Computed values

According to GGA-PBE, half-Heusler ScPtSb has a mean electron effective mass of 1.13 electron masses. At the GGA-PBEsol level, orthorhombic In<sub>2</sub>VPO<sub>8</sub> [Amm2, orthorhombic] shows a mean electron effective mass of 0.52 electron masses. According to PBEsol+D3, a 2D sheet of trigonal InGaS<sub>2</sub> [P-3m1, trigonal] (3 layers) has a mean electron effective mass of 0.19 electron masses. According to GGA-PBEsol, rhombohedral HfSiC<sub>2</sub> [R3m, rhombohedral] (remark: doubtful) has a mean electron effective mass of 0.43 electron masses. At the GGA-PBEsol level, monoclinic InGaAlN<sub>3</sub> [P2<sub>1</sub>, monoclinic] shows a mean electron effective mass of 0.18 electron masses. According to GGA-PBEsol, Zn3CdS3Se [Cm] has a mean electron effective mass of 0.14 electron masses. At the optB88-vdW level, monoclinic YInGa<sub>3</sub>Al<sub>3</sub>N<sub>8</sub> [Pm, monoclinic] shows a mean electron effective mass of 0.23 electron masses. At the GGA-PBEsol level, spinel MgAl<sub>2</sub>Se<sub>4</sub> shows a mean electron effective mass of 0.36 electron masses.